O_i point defect near the interface of a-Al<sub>2</sub>O<sub>3</sub> on a-InGaZn<sub>4</sub>O<sub>7</sub> (on the a-Al<sub>2</sub>O<sub>3</sub> side, 2.3 Å from interface 2, bonds to Al: 3 at charge 0, 3 at charge -2) was studied in hybrid DFT (HSE06) (remark: one site in one model; the defect moves or rebonds away from this site), where its total spin magnetization in charge state -2 equals 0.00 μ_B, its shortest bond length of the O atom, to Al, charge state -2 equals 1.729 Å and its IAO atomic charge of O for the defect in charge state -2 equals -0.91 e.